Calculated properties

r²SCAN gives AgCa2FeO3Se (space group P4/nmm, tetragonal) a nearest neighbours (Fe–O) of 1.87 Å, a nearest neighbours (Ca–O) of 2.22 Å, a nearest neighbours (Ag–Ag) of 2.74 Å and a nearest neighbours (Ag–Se) of 2.78 Å.

r²SCAN gives AgSnSr4 (space group C2/c, monoclinic) a nearest neighbours (Sr–Ag) of 3.22 Å and a nearest neighbours (Sr–Sn) of 3.39 Å.

r²SCAN gives Ni4Pt4W (space group I4/mmm, tetragonal) a nearest neighbours (Ni–Ni) of 2.58 Å, a nearest neighbours (Pt–Pt) of 2.66 Å and a nearest neighbours (W–Pt) of 2.66 Å.

r²SCAN gives Os2Pu (space group P6_3/mmc, hexagonal) a nearest neighbours (Os–Os) of 2.60 Å and a nearest neighbours (Pu–Os) of 3.10 Å.

r²SCAN predicts that Ag5Au5In (space group P-1, triclinic) has a nearest neighbours (Ag–In) of 2.75 Å, a nearest neighbours (Au–In) of 2.75 Å, a nearest neighbours (Ag–Ag) of 2.76 Å and a nearest neighbours (Au–Au) of 2.76 Å.

r²SCAN predicts that Al2C2Cr3V (space group P3m1, trigonal) has a nearest neighbours (Cr–C) of 1.98 Å, a nearest neighbours (V–C) of 2.00 Å and a nearest neighbours (Cr–Al) of 2.67 Å.

r²SCAN+rVV10 predicts that Br10FeLa6 (space group P4_1, tetragonal) has a nearest neighbours (La–Fe) of 2.26 Å and a nearest neighbours (La–Br) of 2.97 Å.

r²SCAN+rVV10 predicts that C6H16F2N2O6SU (space group P-1, triclinic) has a nearest neighbours (N–H) of 1.02 Å, a nearest neighbours (H–C) of 1.09 Å, a nearest neighbours (O–S) of 1.45 Å, a nearest neighbours (U–O) of 1.78 Å and a nearest neighbours (H–F) of 1.79 Å.

r²SCAN gives LaMgZn (space group Pmma) a nearest neighbours (Mg–Zn) of 2.83 Å and a nearest neighbours (La–Zn) of 3.18 Å.

r²SCAN predicts that Ba2Mg4GaGe3 (space group P-4m2) has a nearest neighbours (Mg–Ge) of 2.71 Å, a nearest neighbours (Mg–Ga) of 2.77 Å and a nearest neighbours (Ba–Ge) of 3.56 Å.

r²SCAN+rVV10 predicts that BaLiLuSe3 (space group Cmcm, orthorhombic) has a nearest neighbours (Li–Se) of 2.48 Å, a nearest neighbours (Lu–Se) of 2.78 Å and a nearest neighbours (Ba–Se) of 3.25 Å.

r²SCAN gives AuGd (space group Pm-3m, cubic) a nearest neighbours (Gd–Au) of 3.13 Å.

r²SCAN+rVV10 predicts that Ag2Br6Rb2Sr (space group C2/m, monoclinic) has a nearest neighbours (Ag–Br) of 2.56 Å, a nearest neighbours (Sr–Br) of 3.01 Å and a nearest neighbours (Rb–Br) of 3.39 Å.

r²SCAN predicts that Ti (titanium) (space group Ibam, orthorhombic) has a nearest neighbours (Ti–Ti) of 2.72 Å.

r²SCAN predicts that CS5Sc5 (space group C2/m, monoclinic) has a nearest neighbours (Sc–C) of 2.33 Å and a nearest neighbours (Sc–S) of 2.50 Å.

r²SCAN+U gives Ag4Co2F9 (space group C2/c, monoclinic) a nearest neighbours (Co–F) of 1.95 Å and a nearest neighbours (Ag–F) of 2.30 Å.